{"compound": "AlSe", "space_group": "P-6m2", "system": "at 300 K", "method": "r²SCAN+rVV10", "median v_g of heat-carrying phonons along the direction of lowest κ [km s⁻¹]": 1.5, "median relaxation time of heat-carrying phonons along the lowest-κ direction [ps]": 57}
{"compound": "Al3 Cu2", "space_group": "P-3m1, no. 164", "system": "Cu 2p3/2 core level", "method": "HSE", "Fermi-referenced E_B [eV]": 932.16}
{"compound": "ordered Mg0.25Zn0.75O", "space_group": "Cm, no. 8", "system": "for T = 300 K", "method": "r²SCAN", "κ_lat [W/m·K]": 28, "κ_lat without phonon-isotope scattering [W/m·K]": 31, "lattice thermal conductivity κ_L for 100 nm grains [W/m·K]": 14, "lattice heat diffusivity [mm²/s]": 10, "isochoric heat capacity Cv [MJ/(m³ K)]": 2.74, "specific-heat-weighted anharmonic phonon linewidth in percent of frequency": 0.92}
{"compound": "O12 W1 Y6", "space_group": "R-3, no. 148", "method": "r²SCAN", "remark": "without LO-TO splitting", "highest phonon wavenumber at q = 0 (without LO–TO splitting) [cm⁻¹]": 797}
{"compound": "F6 Ni1 Pt1", "space_group": "R-3, no. 148", "method": "PBEsol+U", "static dielectric constant κ": 5}
{"compound": "Cs1 S1 Se2 Sn1", "space_group": "P-1, no. 2", "method": "r²SCAN+rVV10", "mean on-site interatomic force constant (IFC) for Cs [N/m]": 27, "mean on-site interatomic force constant (IFC) for Sn [N/m]": 189, "mean on-site interatomic force constant (IFC) for Se [N/m]": 102, "mean on-site interatomic force constant (IFC) for S [N/m]": 111}
{"compound": "LiAlMo2O8 (lithium aluminum molybdate)", "space_group": "P-1, no. 2", "system": "electrons", "method": "r²SCAN+SOC", "remark": "The electrons are so heavy that they may hop rather than move in bands, which the calculation assumes", "Seebeck coefficient at 300 K and a carrier concentration of 1e+18 cm⁻³ [μV/K]": -737, "Seebeck coefficient at 300 K and a carrier concentration of 1e+19 cm⁻³ [μV/K]": -538, "Seebeck coefficient at 300 K and a carrier concentration of 1e+20 cm⁻³ [μV/K]": -340, "Seebeck coefficient at 300 K and a carrier concentration of 1e+21 cm⁻³ [μV/K]": -144}
{"compound": "Ba2 Ga1 Sc1 Se5", "space_group": "Cmc21, no. 36", "method": "r²SCAN+rVV10", "mean on-site interatomic force constant (IFC) for Ba [N/m]": 75, "mean on-site interatomic force constant (IFC) for Sc [N/m]": 109, "mean on-site interatomic force constant (IFC) for Ga [N/m]": 142, "mean on-site interatomic force constant (IFC) for Se [N/m]": 95}